| Compound | Space group | Case | Theory | Remark | Result |
|---|---|---|---|---|---|
| Se5TeZr3 | R3, no. 146 | - | HSE06+D3(BJ) | - | computed band gap 0.78 eV |
| Fe7Si | I4/mmm, no. 139 | - | SCAN+rVV10 | - | net magnetic moment 2.07 μB/atom |
| AgCoLa2 | P4/mmm, no. 123 | - | PBEsol | - | density of states within about 0.2 eV of the Fermi level 1.020 states/eV per atom; energy relative to the P21/m structure 61.21 meV/atom |
| MnNi6Zn | P-6m2, no. 187 | -1.2% [1-100] uniaxial strain | r2SCAN | doubtful | energy relative to the unstrained cell 1.180 meV/atom |